compound & case & theory & remark & e33 [C/m²] \\
\hline
wz-GaN:Ca,Nb with 25% Ca and 12.5% Nb as percentages of all cation sites & cell and ions relaxed to zero stress, one Ga$_{30}$Ca$_{12}$Nb$_{6}$N$_{48}$ SQS cell, single ferroelectric domain & r²SCAN+rVV10 & not checked against measurements; functionals disagree widely & 0.27 \\